[DFT (PBE)] Na4BaTe3 (R-3m): calculated Eg = 2.24 eV
[DFT (r2SCAN)] RbC2O4F (#127): calculated Eg = 4.70 eV
[hybrid DFT (HSE06)] ordered Cs0.5Rb0.5Te (#187): calculated Eg = 1.13 eV
[DFT (r2SCAN)] Ba2TiOF6 (#9): calculated Eg = 4.45 eV